Relaxed structures from a DFT study of these cases, among others:
- the reaction Sc(NMe2)2* + F* + HNMe2(g) → Sc(NMe2)3* + HF(g) at a top Sc atom (originally bonded to 6 F) on ScF3(100) at its sixfold site
- the reaction Sc(NMe2)3* → Sc vacancy + Sc(NMe2)3(g) at a top Sc atom (originally bonded to 6 F) on ScF3(100) at its sixfold site
- the reaction Sc* + 3 F* → Sc vacancy + ScF3(g) at a top Sc atom (originally bonded to 6 F) on ScF3(100) at its sixfold site
- the reaction Sc* + 3 F* + 3 HNMe2(g) → Sc vacancy + Sc(NMe2)3(g) + 3 HF(g) at a top Sc atom (originally bonded to 6 F) on ScF3(100) at its sixfold site
- the etch reaction ScF3(s) + 3 HNMe2(g) → Sc(NMe2)3(g) + 3 HF(g) of bulk ScF3 (Pm-3m)
- the reaction Sc(NMe2)2* + F* + Ga(NMe2)3(g) → Sc(NMe2)3* + GaF(NMe2)2(g) at a top Sc atom (originally bonded to 6 F) on ScF3(100) at its sixfold site
- the reaction Sc* + 3 F* + 3 Ga(NMe2)3(g) → Sc vacancy + Sc(NMe2)3(g) + 3 GaF(NMe2)2(g) at a top Sc atom (originally bonded to 6 F) on ScF3(100) at its sixfold site
- a top Sc atom (originally bonded to 6 F) carrying 2 NMe2 (the surface has 2 F fewer) on ScF3(100) at its sixfold site

They can include metastable forms and reference structures, such as a clean host or a free molecule. Learned potentials proposed many of the starting structures, and made any amorphous part.

A slab (C6F87H18N3Sc30), relaxed in r2SCAN+rVV10 with the first 35 atoms held:
144
Lattice="12.7155 0 0 0 12.7155 0 0 0 32.5" pbc="T T F"
F 8.837 1.39 6.002
F 1.21 3.934 6.002
F 6.298 6.477 6
F 11.379 9.02 6.001
F 3.749 11.561 6.002
Sc 8.912 1.263 7.825
Sc 1.282 3.806 7.824
Sc 6.368 6.349 7.822
Sc 11.455 8.892 7.823
Sc 3.825 11.435 7.824
F 10.866 0.598 7.906
F 0.639 1.844 7.917
F 3.237 3.141 7.907
F 5.725 4.387 7.915
F 8.323 5.684 7.906
F 10.812 6.931 7.918
F 0.694 8.227 7.903
F 3.183 9.474 7.919
F 5.78 10.771 7.904
F 8.268 12.017 7.918
F 4.487 0.663 8.087
F 6.963 1.904 8.101
F 9.573 3.205 8.089
F 12.049 4.447 8.099
F 1.943 5.748 8.091
F 4.419 6.989 8.096
F 7.029 8.292 8.088
F 9.506 9.533 8.1
F 12.117 10.835 8.087
F 1.877 12.076 8.102
Sc 0.005 0.001 8.293
Sc 5.091 2.544 8.293
Sc 10.177 5.087 8.293
Sc 2.548 7.63 8.292
Sc 7.634 10.173 8.293
F 8.927 1.18 9.998
F 1.344 3.642 9.964
F 6.443 6.19 9.956
F 11.498 8.803 9.991
F 3.792 11.335 9.968
F 0.028 0.117 10.234
F 5.042 2.679 10.214
F 10.068 5.233 10.203
F 2.46 7.8 10.196
F 7.632 10.333 10.193
Sc 1.266 3.784 11.909
F 12.072 4.445 11.934
F 1.93 5.696 11.926
Sc 6.363 6.342 11.901
F 4.456 6.999 11.908
F 7.027 8.247 11.9
Sc 3.795 11.431 11.918
F 4.447 0.633 11.974
Sc 8.914 1.262 11.968
Sc 11.461 8.916 11.957
F 5.698 10.779 12.026
F 12.122 10.818 11.968
F 10.814 0.617 12.089
F 7.001 1.91 12.093
F 9.544 3.19 12.065
F 9.537 9.555 12.094
F 3.164 3.15 12.223
F 5.707 4.451 12.218
Sc 10.183 5.099 12.249
F 8.252 5.701 12.231
F 10.798 7.024 12.178
Sc 2.551 7.599 12.235
F 0.636 8.219 12.204
F 3.156 9.532 12.226
Sc 7.613 10.162 12.221
F 1.9 12.087 12.217
F 8.24 12.079 12.229
F 0.624 1.899 12.303
Sc 5.087 2.527 12.274
Sc 12.69 12.698 12.39
F 9.056 1.301 14.025
F 1.164 4.019 13.954
F 6.243 6.544 13.958
F 11.521 9.16 14.006
F 3.951 11.548 13.971
F 5.16 2.402 14.235
F 10.339 5.155 14.196
F 2.711 7.38 14.174
F 7.38 9.972 14.15
F 12.433 12.529 14.363
Sc 1.231 3.766 15.848
F 8.243 12.095 15.821
F 9.434 3.239 15.916
Sc 6.343 6.365 15.864
F 0.618 8.151 15.856
Sc 11.463 8.923 15.947
F 9.546 9.585 15.867
Sc 3.768 11.435 15.867
Sc 8.883 1.304 15.978
F 0.506 1.926 16.02
F 3.103 3.111 16.004
F 8.227 5.787 16.032
F 3.209 9.517 16.012
F 5.758 4.471 16.112
F 1.879 12.002 16.057
F 12.133 4.5 16.248
Sc 7.593 10.173 16.211
F 4.407 0.562 16.277
Sc 10.157 5.128 16.299
F 1.931 5.583 16.279
F 4.499 6.928 16.281
F 10.797 7.08 16.291
Sc 2.54 7.55 16.275
F 6.956 8.208 16.294
F 5.631 10.811 16.26
F 7.015 1.875 16.406
Sc 5.064 2.529 16.358
Sc 12.621 12.671 16.707
N 10.521 0.86 17.31
H 1.485 10.125 17.308
N 12.099 10.457 17.322
H 11.531 2.73 17.393
H 2.403 1.31 17.57
H 9.261 11.944 17.922
C 10.88 2.121 18.005
C 0.637 9.991 17.967
F 7.845 10.305 18.048
H 10.058 10.376 18.015
F 10 5.067 18.138
F 2.495 7.671 18.115
C 9.562 0.219 18.228
F 4.858 2.662 18.181
H 0.581 8.93 18.234
H 8.627 0.822 18.328
H 9.992 2.714 18.253
H 10.987 8.909 18.316
C 11.047 10.023 18.264
N 0.73 0.404 18.457
C 1.967 1.143 18.552
H 11.387 1.908 18.947
H 0.822 10.539 18.892
H 1.828 2.127 19.034
H 2.721 0.617 19.159
H 9.944 0.172 19.252
H 11.28 10.311 19.293
H 11.978 12.292 19.713
C 0.213 0.111 19.771
H 0.043 1.025 20.362
H 0.908 12.207 20.359

A slab (C6F87H18N3Sc30), relaxed in r2SCAN+rVV10 with the first 35 atoms held:
144
Lattice="12.7155 0 0 0 12.7155 0 0 0 32.5" pbc="T T F"
F 8.837 1.39 6.002
F 1.21 3.934 6.002
F 6.298 6.477 6
F 11.379 9.02 6.001
F 3.749 11.561 6.002
Sc 8.912 1.263 7.825
Sc 1.282 3.806 7.824
Sc 6.368 6.349 7.822
Sc 11.455 8.892 7.823
Sc 3.825 11.435 7.824
F 10.866 0.598 7.906
F 0.639 1.844 7.917
F 3.237 3.141 7.907
F 5.725 4.387 7.915
F 8.323 5.684 7.906
F 10.812 6.931 7.918
F 0.694 8.227 7.903
F 3.183 9.474 7.919
F 5.78 10.771 7.904
F 8.268 12.017 7.918
F 4.487 0.663 8.087
F 6.963 1.904 8.101
F 9.573 3.205 8.089
F 12.049 4.447 8.099
F 1.943 5.748 8.091
F 4.419 6.989 8.096
F 7.029 8.292 8.088
F 9.506 9.533 8.1
F 12.117 10.835 8.087
F 1.877 12.076 8.102
Sc 0.005 0.001 8.293
Sc 5.091 2.544 8.293
Sc 10.177 5.087 8.293
Sc 2.548 7.63 8.292
Sc 7.634 10.173 8.293
F 8.979 1.145 9.946
F 1.368 3.712 9.998
F 6.48 6.241 9.966
F 11.525 8.691 9.969
F 3.893 11.343 10.018
F 12.64 0.157 10.19
F 4.952 2.709 10.204
F 10.067 5.267 10.212
F 2.426 7.735 10.208
F 7.586 10.323 10.207
F 6.973 1.883 11.847
F 12.06 10.794 11.83
Sc 8.902 1.28 11.876
F 12.051 4.421 11.933
Sc 6.377 6.363 11.908
F 4.452 6.948 11.889
Sc 11.477 8.898 11.914
F 9.482 3.212 11.998
Sc 1.266 3.768 11.966
F 6.991 8.287 12.017
F 9.539 9.483 11.976
Sc 3.818 11.428 12.01
F 4.436 0.655 12.077
F 1.89 5.703 12.074
F 1.903 12.02 12.054
F 10.778 0.704 12.176
F 0.688 1.871 12.179
Sc 5.101 2.543 12.242
F 5.776 4.461 12.188
Sc 2.568 7.593 12.242
F 3.232 9.484 12.198
F 5.763 10.824 12.202
F 8.307 12.095 12.213
F 3.196 3.209 12.307
Sc 10.187 5.089 12.26
F 8.278 5.771 12.264
F 10.857 6.989 12.304
F 0.663 8.256 12.269
Sc 7.659 10.181 12.253
Sc 12.702 12.676 12.31
F 8.645 1.489 13.979
F 0.978 3.871 14.007
F 6.223 6.582 13.988
F 11.433 9.202 13.965
F 3.83 11.463 14.045
F 12.534 12.482 14.148
F 5.482 2.459 14.177
F 10.199 4.895 14.234
F 2.85 7.37 14.205
F 7.806 10.127 14.225
F 3.251 3.502 15.443
F 0.698 8.009 15.64
Sc 11.568 8.841 15.849
Sc 8.592 1.428 15.865
Sc 1.33 3.897 15.945
Sc 6.416 6.44 15.88
F 4.357 0.769 16.077
F 5.859 4.552 16.058
F 8.272 5.754 16.077
F 5.912 10.989 16.104
Sc 3.917 11.522 16.084
Sc 4.915 2.711 16.198
F 12.16 4.557 16.246
F 10.844 7.025 16.162
Sc 2.603 7.585 16.242
F 3.33 9.476 16.187
F 9.748 9.59 16.185
F 8.594 12.237 16.191
F 9.676 2.975 16.298
Sc 10.22 5.073 16.339
F 7.071 8.285 16.288
Sc 7.788 10.226 16.329
F 1.933 11.668 16.333
F 6.887 1.959 16.508
F 4.575 6.973 16.466
F 2.036 5.674 16.589
F 1.181 2.401 17.001
F 12.502 10.056 17.032
F 4.522 3.002 17.978
Sc 1.691 10.418 17.983
H 12.56 7.786 18.133
F 10.049 5.08 18.169
N 1.932 8.19 18.206
F 7.845 10.331 18.166
N 3.715 11.373 18.224
H 2.635 0.492 18.303
H 5.158 9.842 18.449
H 0.056 12.435 18.402
C 0.718 7.565 18.746
H 4 8.185 18.699
H 4.313 0.615 18.825
H 0.814 6.473 18.793
C 3.43 12.681 18.84
C 4.797 10.733 18.967
C 3.054 7.8 19.08
H 5.66 11.401 19.074
H 3.136 6.706 19.159
C 0.054 12.143 19.462
N 0.884 10.978 19.683
H 11.721 11.961 19.742
H 0.498 7.928 19.757
H 3.113 12.566 19.883
H 0.409 0.303 20.027
H 4.485 10.44 19.98
H 2.93 8.185 20.1
C 0.977 10.615 21.071
H 1.634 9.751 21.204
H 12.711 10.351 21.495
H 1.382 11.435 21.685

A slab (C6F87H18N3Sc30), relaxed in r2SCAN+rVV10 with the first 35 atoms held:
144
Lattice="12.7155 0 0 0 12.7155 0 0 0 32.5" pbc="T T F"
F 8.837 1.39 6.002
F 1.21 3.934 6.002
F 6.298 6.477 6
F 11.379 9.02 6.001
F 3.749 11.561 6.002
Sc 8.912 1.263 7.825
Sc 1.282 3.806 7.824
Sc 6.368 6.349 7.822
Sc 11.455 8.892 7.823
Sc 3.825 11.435 7.824
F 10.866 0.598 7.906
F 0.639 1.844 7.917
F 3.237 3.141 7.907
F 5.725 4.387 7.915
F 8.323 5.684 7.906
F 10.812 6.931 7.918
F 0.694 8.227 7.903
F 3.183 9.474 7.919
F 5.78 10.771 7.904
F 8.268 12.017 7.918
F 4.487 0.663 8.087
F 6.963 1.904 8.101
F 9.573 3.205 8.089
F 12.049 4.447 8.099
F 1.943 5.748 8.091
F 4.419 6.989 8.096
F 7.029 8.292 8.088
F 9.506 9.533 8.1
F 12.117 10.835 8.087
F 1.877 12.076 8.102
Sc 0.005 0.001 8.293
Sc 5.091 2.544 8.293
Sc 10.177 5.087 8.293
Sc 2.548 7.63 8.292
Sc 7.634 10.173 8.293
F 8.963 1.182 9.989
F 1.359 3.682 9.975
F 6.45 6.241 9.955
F 11.524 8.827 9.976
F 3.896 11.336 9.993
F 12.659 0.093 10.217
F 5.012 2.644 10.209
F 10.075 5.209 10.202
F 2.446 7.764 10.201
F 7.536 10.317 10.206
Sc 1.283 3.784 11.925
Sc 6.368 6.355 11.901
F 6.956 8.28 11.949
Sc 11.45 8.917 11.927
Sc 8.935 1.259 11.956
F 7.003 1.864 12.044
F 12.072 4.403 11.974
F 1.869 5.712 11.981
F 4.433 6.947 11.959
F 9.516 9.507 12.024
Sc 3.793 11.437 11.956
F 1.874 12.028 11.967
F 4.43 0.65 12.078
F 10.848 0.672 12.149
F 9.511 3.208 12.083
F 5.776 4.445 12.107
F 10.855 7.006 12.106
F 12.048 10.824 12.085
F 0.702 1.884 12.193
F 3.202 3.215 12.237
Sc 10.191 5.1 12.241
F 8.28 5.766 12.225
Sc 2.54 7.605 12.24
F 0.643 8.298 12.216
F 3.227 9.499 12.209
F 8.301 12.058 12.194
Sc 5.112 2.541 12.256
Sc 7.614 10.169 12.255
F 5.71 10.846 12.261
Sc 0.015 12.708 12.375
F 9.012 1.275 14.002
F 1.149 3.835 14.02
F 6.25 6.481 13.97
F 11.388 9.027 14.021
F 3.54 11.58 13.992
F 5.288 2.643 14.206
F 10.389 5.235 14.183
F 2.551 7.313 14.178
F 7.593 9.914 14.202
F 0.046 12.667 14.323
F 9.5 3.23 15.803
F 3.194 9.48 15.757
F 8.191 12.091 15.781
F 4.555 0.604 15.85
Sc 1.264 3.757 15.93
Sc 6.359 6.373 15.879
Sc 11.449 8.959 15.93
Sc 3.782 11.432 15.92
Sc 8.909 1.282 15.954
F 3.144 3.127 16.032
F 8.257 5.803 16.003
F 0.608 8.302 16.077
F 5.794 4.5 16.236
F 4.49 6.934 16.23
F 9.582 9.567 16.205
Sc 5.133 2.526 16.299
F 12.123 4.402 16.259
Sc 10.172 5.116 16.261
F 1.885 5.596 16.308
F 10.858 7.1 16.282
Sc 2.55 7.588 16.258
F 6.963 8.208 16.337
Sc 7.591 10.189 16.296
F 5.631 10.769 16.269
F 7.079 1.904 16.439
F 0.666 1.933 16.617
F 12.077 10.766 16.623
Sc 0.011 12.706 17.093
N 10.521 0.757 17.231
N 2.221 11.971 17.248
H 2.875 1.243 17.646
H 11.188 2.741 17.632
H 1.56 9.982 17.634
H 9.845 11.49 17.625
C 10.524 1.989 18.046
C 2.23 10.73 18.046
C 9.766 12.491 18.034
H 8.687 0.017 18.108
C 2.948 0.245 18.068
H 9.521 2.448 18.136
F 4.898 2.511 18.131
F 10.008 4.998 18.097
F 2.527 7.756 18.097
H 3.235 10.269 18.114
F 7.69 10.364 18.133
H 4.023 0.009 18.172
H 2.555 0.26 19.085
H 10.828 1.768 19.069
H 1.942 10.935 19.078
H 10.123 12.483 19.065
N 12.704 12.669 19.09
H 12.043 10.675 19.272
H 0.647 1.939 19.357
C 0.353 1.066 19.944
C 12.323 11.527 19.896
H 1.193 0.815 20.61
H 12.238 1.37 20.6
H 0.424 11.2 20.558
H 11.469 11.754 20.552

A slab (C6F87H18N3Sc30), relaxed in r2SCAN+rVV10 with the first 35 atoms held:
144
Lattice="12.7155 0 0 0 12.7155 0 0 0 32.5" pbc="T T F"
F 8.837 1.39 6.002
F 1.21 3.934 6.002
F 6.298 6.477 6
F 11.379 9.02 6.001
F 3.749 11.561 6.002
Sc 8.912 1.263 7.825
Sc 1.282 3.806 7.824
Sc 6.368 6.349 7.822
Sc 11.455 8.892 7.823
Sc 3.825 11.435 7.824
F 10.866 0.598 7.906
F 0.639 1.844 7.917
F 3.237 3.141 7.907
F 5.725 4.387 7.915
F 8.323 5.684 7.906
F 10.812 6.931 7.918
F 0.694 8.227 7.903
F 3.183 9.474 7.919
F 5.78 10.771 7.904
F 8.268 12.017 7.918
F 4.487 0.663 8.087
F 6.963 1.904 8.101
F 9.573 3.205 8.089
F 12.049 4.447 8.099
F 1.943 5.748 8.091
F 4.419 6.989 8.096
F 7.029 8.292 8.088
F 9.506 9.533 8.1
F 12.117 10.835 8.087
F 1.877 12.076 8.102
Sc 0.005 0.001 8.293
Sc 5.091 2.544 8.293
Sc 10.177 5.087 8.293
Sc 2.548 7.63 8.292
Sc 7.634 10.173 8.293
F 8.84 1.127 9.961
F 1.354 3.709 10.025
F 6.452 6.287 9.973
F 11.505 8.713 9.955
F 3.885 11.39 10.04
F 0.047 0.182 10.18
F 4.981 2.654 10.215
F 10.093 5.286 10.192
F 2.491 7.705 10.217
F 7.582 10.329 10.211
F 9.572 3.205 11.75
F 12.191 10.743 11.767
F 10.778 0.625 11.884
Sc 8.925 1.298 11.916
Sc 6.379 6.39 11.919
Sc 11.463 8.898 11.909
F 7.018 1.983 12.022
Sc 1.281 3.772 11.989
F 12.108 4.526 12.048
F 7.076 8.272 12.031
F 9.578 9.616 11.983
Sc 3.823 11.454 12.034
F 4.522 0.667 12.144
F 5.669 4.515 12.074
F 2.002 5.675 12.121
F 10.702 7.018 12.126
F 4.484 7.067 12.054
F 1.919 12.114 12.137
Sc 5.119 2.577 12.243
Sc 10.177 5.075 12.199
F 0.611 8.139 12.185
F 3.136 9.546 12.194
F 5.736 10.762 12.214
F 0.595 1.909 12.273
F 3.179 3.124 12.317
F 8.25 5.686 12.259
Sc 2.548 7.624 12.276
Sc 7.666 10.207 12.262
F 8.224 12.142 12.294
Sc 12.658 12.666 12.261
F 9.077 1.567 13.997
F 6.297 6.445 14.02
F 11.497 9.084 13.984
F 12.138 12.396 14.027
F 1.171 3.873 14.077
F 10.047 4.402 14.094
F 3.864 11.535 14.069
F 5.502 2.789 14.205
F 7.838 9.97 14.21
H 1.787 0.273 14.3
F 2.568 7.606 14.262
F 11.092 6.575 14.681
H 2.589 1.585 15.119
C 1.808 0.831 15.238
H 0.823 1.313 15.335
F 3.465 3.66 15.73
Sc 11.344 8.229 15.741
H 0.789 11.104 15.751
F 4.702 0.845 15.877
Sc 10.306 5.109 15.935
F 8.402 5.888 15.949
Sc 6.452 6.511 15.919
F 8.342 12.225 15.933
Sc 9.015 1.406 15.955
Sc 1.481 4.017 15.99
F 5.923 10.811 16.13
Sc 4.024 11.611 16.113
Sc 5.254 2.752 16.202
F 12.188 4.392 16.223
F 4.57 7.103 16.241
F 0.532 8.338 16.207
F 9.804 9.365 16.161
F 3.197 9.749 16.156
Sc 7.859 10.265 16.294
F 1.89 5.877 16.357
Sc 2.61 7.838 16.363
F 7.135 8.282 16.37
N 2.087 12.676 16.38
F 7.139 2.064 16.486
F 9.507 3.378 16.482
F 5.978 4.655 16.511
C 0.937 11.781 16.602
H 0.007 12.349 16.719
F 10.562 0.925 16.828
F 10.773 6.756 17.067
F 1.594 2.723 17.428
H 1.093 11.179 17.5
F 4.372 2.417 17.956
H 6.035 0.426 18.06
Sc 2.778 1.047 18.135
F 8.052 10.355 18.125
F 2.584 7.885 18.201
N 4.209 12.075 18.235
H 12.641 0.992 18.746
H 2.711 10.642 18.734
C 5.55 12.424 18.722
H 6.195 11.542 18.783
H 4.368 10.046 18.88
C 3.725 10.926 19.019
H 5.513 0.152 19.728
C 0.3 0.832 19.763
N 1.746 0.805 19.792
H 3.71 11.152 20.092
H 12.579 12.604 20.125
H 12.611 1.642 20.389
C 2.272 0.633 21.124
H 3.367 0.631 21.112
H 1.948 12.4 21.577
H 1.953 1.441 21.799

A slab (C6F87H18N3Sc30), relaxed in r2SCAN+rVV10 with the first 35 atoms held:
144
Lattice="12.7155 0 0 0 12.7155 0 0 0 32.5" pbc="T T F"
F 8.837 1.39 6.002
F 1.21 3.934 6.002
F 6.298 6.477 6
F 11.379 9.02 6.001
F 3.749 11.561 6.002
Sc 8.912 1.263 7.825
Sc 1.282 3.806 7.824
Sc 6.368 6.349 7.822
Sc 11.455 8.892 7.823
Sc 3.825 11.435 7.824
F 10.866 0.598 7.906
F 0.639 1.844 7.917
F 3.237 3.141 7.907
F 5.725 4.387 7.915
F 8.323 5.684 7.906
F 10.812 6.931 7.918
F 0.694 8.227 7.903
F 3.183 9.474 7.919
F 5.78 10.771 7.904
F 8.268 12.017 7.918
F 4.487 0.663 8.087
F 6.963 1.904 8.101
F 9.573 3.205 8.089
F 12.049 4.447 8.099
F 1.943 5.748 8.091
F 4.419 6.989 8.096
F 7.029 8.292 8.088
F 9.506 9.533 8.1
F 12.117 10.835 8.087
F 1.877 12.076 8.102
Sc 0.005 0.001 8.293
Sc 5.091 2.544 8.293
Sc 10.177 5.087 8.293
Sc 2.548 7.63 8.292
Sc 7.634 10.173 8.293
F 8.85 1.125 9.96
F 1.354 3.708 10.028
F 6.452 6.284 9.973
F 11.508 8.709 9.954
F 3.887 11.389 10.039
F 0.04 0.186 10.181
F 4.979 2.663 10.214
F 10.094 5.288 10.192
F 2.489 7.705 10.218
F 7.579 10.332 10.211
F 9.583 3.203 11.749
F 12.201 10.739 11.757
F 10.776 0.615 11.906
Sc 8.926 1.299 11.915
Sc 6.38 6.391 11.919
Sc 11.464 8.899 11.907
F 7.022 1.993 12.008
Sc 1.282 3.771 11.993
F 4.486 7.073 12.05
F 7.084 8.271 12.028
F 9.582 9.625 11.972
Sc 3.825 11.454 12.035
F 4.534 0.665 12.136
F 5.663 4.52 12.082
F 12.111 4.532 12.051
F 2.008 5.672 12.124
F 10.697 7.021 12.128
F 1.925 12.124 12.134
Sc 5.121 2.577 12.238
Sc 10.179 5.076 12.199
F 0.61 8.135 12.191
F 3.131 9.548 12.196
F 5.736 10.754 12.219
F 0.589 1.909 12.277
F 3.179 3.117 12.32
F 8.249 5.68 12.26
Sc 2.549 7.623 12.276
Sc 7.669 10.208 12.261
F 8.216 12.147 12.294
Sc 12.663 12.662 12.262
F 9.067 1.578 13.993
F 6.298 6.457 14.019
F 11.488 9.089 13.982
F 12.169 12.364 14.03
F 1.175 3.869 14.082
F 10.052 4.405 14.095
F 3.862 11.545 14.066
F 5.512 2.777 14.202
F 7.857 9.967 14.207
H 1.758 0.295 14.332
F 2.574 7.605 14.262
F 11.099 6.579 14.682
H 2.582 1.603 15.136
C 1.801 0.851 15.271
H 0.818 1.334 15.391
F 3.474 3.671 15.718
Sc 11.345 8.236 15.74
H 0.71 11.193 15.821
F 4.695 0.856 15.903
Sc 10.314 5.114 15.935
F 8.41 5.901 15.944
Sc 6.46 6.523 15.917
F 8.347 12.234 15.929
Sc 9.016 1.417 15.951
Sc 1.488 4.013 15.997
F 5.932 10.822 16.095
Sc 4.025 11.611 16.115
Sc 5.26 2.764 16.195
F 12.193 4.391 16.228
F 4.575 7.11 16.246
F 0.535 8.346 16.201
F 9.808 9.372 16.175
F 3.19 9.753 16.157
Sc 7.862 10.276 16.289
F 1.893 5.877 16.358
Sc 2.612 7.838 16.36
F 7.139 8.293 16.371
N 2.106 12.693 16.403
F 7.14 2.071 16.49
F 9.505 3.389 16.485
F 5.987 4.664 16.504
C 0.946 11.829 16.683
F 10.571 0.936 16.803
H 0.048 12.419 16.9
F 10.777 6.762 17.068
F 1.635 2.75 17.459
H 1.153 11.18 17.537
F 4.382 2.451 17.958
H 6.02 0.428 18.064
F 8.029 10.375 18.123
Sc 2.823 1.054 18.153
F 2.575 7.89 18.199
N 4.217 12.035 18.223
H 2.756 10.564 18.72
C 5.526 12.448 18.744
H 6.19 11.588 18.874
H 4.418 10.069 19.016
C 3.73 10.924 19.054
H 5.433 0.226 19.724
N 1.891 0.863 19.872
H 0.89 11.739 19.903
H 2.712 2.791 20.117
H 3.628 11.227 20.104
C 1.009 12.636 20.513
C 2.05 2.082 20.636
H 0.008 0.347 20.676
H 1.094 2.602 20.794
H 1.392 12.321 21.496
H 2.501 1.899 21.623

A slab (C6F87H18N3Sc30), relaxed in r2SCAN+rVV10 with the first 35 atoms held:
144
Lattice="12.7155 0 0 0 12.7155 0 0 0 32.5" pbc="T T F"
F 8.837 1.39 6.002
F 1.21 3.934 6.002
F 6.298 6.477 6
F 11.379 9.02 6.001
F 3.749 11.561 6.002
Sc 8.912 1.263 7.825
Sc 1.282 3.806 7.824
Sc 6.368 6.349 7.822
Sc 11.455 8.892 7.823
Sc 3.825 11.435 7.824
F 10.866 0.598 7.906
F 0.639 1.844 7.917
F 3.237 3.141 7.907
F 5.725 4.387 7.915
F 8.323 5.684 7.906
F 10.812 6.931 7.918
F 0.694 8.227 7.903
F 3.183 9.474 7.919
F 5.78 10.771 7.904
F 8.268 12.017 7.918
F 4.487 0.663 8.087
F 6.963 1.904 8.101
F 9.573 3.205 8.089
F 12.049 4.447 8.099
F 1.943 5.748 8.091
F 4.419 6.989 8.096
F 7.029 8.292 8.088
F 9.506 9.533 8.1
F 12.117 10.835 8.087
F 1.877 12.076 8.102
Sc 0.005 0.001 8.293
Sc 5.091 2.544 8.293
Sc 10.177 5.087 8.293
Sc 2.548 7.63 8.292
Sc 7.634 10.173 8.293
F 8.841 1.123 9.957
F 1.351 3.731 10.039
F 6.449 6.282 9.973
F 11.512 8.724 9.954
F 3.885 11.401 10.046
F 0.043 0.157 10.181
F 4.989 2.653 10.214
F 10.1 5.276 10.193
F 2.487 7.689 10.218
F 7.571 10.336 10.21
F 9.587 3.2 11.742
F 12.201 10.739 11.794
F 10.77 0.597 11.89
Sc 8.928 1.297 11.909
Sc 6.379 6.392 11.918
Sc 11.462 8.896 11.908
F 7.025 1.992 12.024
Sc 1.28 3.77 12.014
F 7.075 8.273 12.02
F 9.578 9.622 11.97
Sc 3.822 11.458 12.043
F 5.671 4.516 12.083
F 12.11 4.539 12.085
F 10.699 7.018 12.104
F 4.484 7.067 12.052
F 4.537 0.665 12.153
F 0.583 1.904 12.222
Sc 5.122 2.578 12.24
Sc 10.177 5.075 12.201
F 2.004 5.675 12.179
F 0.609 8.134 12.184
F 3.131 9.553 12.17
F 5.733 10.76 12.235
F 1.925 12.132 12.16
F 3.188 3.121 12.308
F 8.249 5.686 12.253
Sc 2.548 7.628 12.277
Sc 7.665 10.208 12.258
F 8.215 12.145 12.295
Sc 12.662 12.666 12.263
F 9.088 1.569 13.985
F 6.304 6.45 14.022
F 11.492 9.084 13.983
F 12.182 12.447 14.049
F 1.177 3.75 14.091
F 10.01 4.39 14.09
F 3.839 11.541 14.083
F 5.498 2.781 14.21
F 7.856 9.941 14.201
F 2.592 7.677 14.256
H 1.777 0.355 14.392
F 11.003 6.593 14.66
H 2.576 1.643 15.248
C 1.799 0.883 15.348
H 0.808 1.354 15.454
Sc 11.329 8.225 15.737
F 3.484 3.644 15.813
H 0.837 11.118 15.774
F 4.677 0.857 15.926
Sc 9.011 1.386 15.935
Sc 10.293 5.103 15.924
Sc 6.446 6.52 15.923
F 8.29 12.226 15.87
Sc 1.487 3.998 16.027
F 8.385 5.867 15.98
F 5.916 10.799 16.081
Sc 4.023 11.598 16.129
Sc 5.284 2.759 16.202
F 12.182 4.439 16.172
F 1.885 5.902 16.247
F 4.566 7.107 16.245
F 0.519 8.348 16.201
F 9.8 9.368 16.165
F 3.187 9.752 16.206
Sc 7.853 10.267 16.275
Sc 2.595 7.832 16.358
F 7.138 8.284 16.377
F 7.159 2.067 16.484
F 9.559 3.337 16.483
F 5.98 4.662 16.522
N 2.088 12.7 16.466
C 0.958 11.77 16.648
F 10.508 0.799 16.829
H 0.011 12.306 16.772
F 10.779 6.746 17.062
H 12.47 1.658 17.437
H 1.12 11.143 17.526
N 1.46 2.871 17.798
H 6.1 0.344 18.037
F 4.455 2.422 17.991
F 8.049 10.389 18.104
Sc 2.892 1.072 18.159
C 0.147 2.331 18.198
F 2.56 7.803 18.2
N 4.255 12.032 18.224
H 12.126 3.132 18.336
H 2.816 4.377 18.461
C 5.579 12.404 18.737
C 1.879 3.905 18.77
H 2.714 10.658 18.753
H 1.118 4.691 18.887
H 6.206 11.521 18.888
H 0.215 1.782 19.143
H 4.348 10.079 19.07
C 3.706 10.969 19.084
H 5.506 0.21 19.702
H 2.043 3.473 19.765
F 2.236 0.81 19.868
H 3.613 11.308 20.122
